DFT results

Formula; Symmetry; Theory; Result
monoclinic Ca3P; P21/m; r²SCAN+rVV10; "elastic constant (C44) 19.6 GPa; elastic constant (C55) 16.1 GPa; elastic constant (C66) 9.0 GPa; elastic constant (C15) 1.2 GPa; elastic constant (C25) -3.2 GPa; elastic constant (C35) 4.2 GPa"
double perovskite Sr2MnMoO6; P21/c; r²SCAN+U; "elastic constant (C44) 76.2 GPa; elastic constant (C55) 73.4 GPa; elastic constant (C66) 54.0 GPa; elastic constant (C15) -2.5 GPa; elastic constant (C25) 2.0 GPa; elastic constant (C35) -2.2 GPa"
orthorhombic Eu3Rh; Pnma; r²SCAN; "elastic constant (C11) 56.7 GPa; elastic constant (C12) 25.7 GPa; elastic constant (C13) 23.5 GPa; elastic constant (C22) 44.8 GPa; elastic constant (C23) 18.0 GPa; elastic constant (C33) 43.9 GPa"
orthorhombic Sc5MgZn6; Immm; r²SCAN; "elastic constant (C44) 71.0 GPa; elastic constant (C55) 27.2 GPa; elastic constant (C66) 73.6 GPa"
orthorhombic Y3Rh4Ge4; Immm; r²SCAN; "elastic constant (C11) 207 GPa; elastic constant (C12) 109 GPa; elastic constant (C13) 97.8 GPa; elastic constant (C22) 236 GPa; elastic constant (C23) 84.9 GPa; elastic constant (C33) 254 GPa"
BaNi2In5; Immm; r²SCAN; "elastic constant (C11) 110 GPa; elastic constant (C12) 45.1 GPa; elastic constant (C13) 28.9 GPa; elastic constant (C22) 122 GPa; elastic constant (C23) 47.9 GPa; elastic constant (C33) 90.3 GPa"
CaTaWO6; P42nm; r²SCAN+U; "elastic constant (C11) 247 GPa; elastic constant (C12) 159 GPa; elastic constant (C13) 133 GPa; elastic constant (C33) 352 GPa; elastic constant (C44) 61.2 GPa; elastic constant (C66) 190 GPa"
Y2CoGa3; Cm; r²SCAN; "elastic constant (C11) 143 GPa; elastic constant (C12) 56.0 GPa; elastic constant (C13) 31.5 GPa; elastic constant (C22) 160 GPa; elastic constant (C23) 54.1 GPa; elastic constant (C33) 143 GPa"
Tl2ScSbTe4; P2/m; r²SCAN+rVV10; "elastic constant (C11) 72.5 GPa; elastic constant (C12) 18.7 GPa; elastic constant (C13) 28.0 GPa; elastic constant (C22) 70.7 GPa; elastic constant (C23) 26.9 GPa; elastic constant (C33) 53.3 GPa"
tetragonal Y2CoNi3Si4; P-4m2; r²SCAN; "elastic constant (C11) 263 GPa; elastic constant (C12) 59.6 GPa; elastic constant (C13) 112 GPa; elastic constant (C33) 235 GPa; elastic constant (C44) 99.4 GPa; elastic constant (C66) 65.4 GPa"
orthorhombic Cu2CdGeSe2S2; Fmm2; r²SCAN; "elastic constant (C11) 113 GPa; elastic constant (C12) 37.7 GPa; elastic constant (C13) 59.3 GPa; elastic constant (C22) 124 GPa; elastic constant (C23) 56.3 GPa; elastic constant (C33) 87.6 GPa"
tetragonal Cs2SrPa2O7; I4/mmm; r²SCAN; "elastic constant (C11) 173 GPa; elastic constant (C12) 41.5 GPa; elastic constant (C13) 33.8 GPa; elastic constant (C33) 82.0 GPa; elastic constant (C44) 20.2 GPa; elastic constant (C66) 42.7 GPa"
monoclinic Ti5TaO12; C2/m; r²SCAN+U; elastic constant (C46) 37.0 GPa
antiperovskite Ti3TlC; -; r²SCAN; "elastic constant (C11) 285 GPa; elastic constant (C12) 90.7 GPa; elastic constant (C44) 72.7 GPa"
tetragonal Ti2NbMo5; I4/mmm; r²SCAN; "elastic constant (C11) 332 GPa; elastic constant (C12) 151 GPa; elastic constant (C13) 158 GPa; elastic constant (C33) 332 GPa; elastic constant (C44) 29.5 GPa; elastic constant (C66) 33.0 GPa"
tetragonal Li2TeO4; P4122; r²SCAN; "elastic constant (C11) 140 GPa; elastic constant (C12) 37.6 GPa; elastic constant (C13) 52.4 GPa; elastic constant (C33) 112 GPa; elastic constant (C44) 60.6 GPa; elastic constant (C66) 34.5 GPa"
V4Al41; F-43m; r²SCAN; "elastic constant (C11) 138 GPa; elastic constant (C12) 75.3 GPa; elastic constant (C44) 69.6 GPa"
Sr2Rh3Ir; R-3m; r²SCAN; "elastic constant (C11) 188 GPa; elastic constant (C12) 86.7 GPa; elastic constant (C13) 99.4 GPa; elastic constant (C33) 204 GPa; elastic constant (C44) 43.3 GPa; elastic constant (C14) 5.1 GPa"
Ca2VIr3; P63/mmc; r²SCAN; "elastic constant (C11) 279 GPa; elastic constant (C12) 104 GPa; elastic constant (C13) 107 GPa; elastic constant (C33) 242 GPa; elastic constant (C44) 37.5 GPa"
orthorhombic BaGa2Te2S2; Cccm; r²SCAN+rVV10; "elastic constant (C11) 84.0 GPa; elastic constant (C12) 17.1 GPa; elastic constant (C13) 17.8 GPa; elastic constant (C22) 50.1 GPa; elastic constant (C23) 15.1 GPa; elastic constant (C33) 47.1 GPa"
triclinic C24H18Cl4N2O8; P-1; r²SCAN+rVV10; "elastic constant (C45) 4.6 GPa; elastic constant (C46) 3.5 GPa; elastic constant (C56) -1.8 GPa"
monoclinic MnRhTiS4; Cm; r²SCAN; elastic constant (C46) -3.3 GPa
CrNi5Zn4; P4/mmm; r²SCAN; "elastic constant (C11) 265 GPa; elastic constant (C12) 82.2 GPa; elastic constant (C13) 151 GPa; elastic constant (C33) 213 GPa; elastic constant (C44) 129 GPa; elastic constant (C66) 69.4 GPa"
cubic NbRhZn2; F-43m; r²SCAN; "elastic constant (C11) 192 GPa; elastic constant (C12) 175 GPa; elastic constant (C44) 88.5 GPa"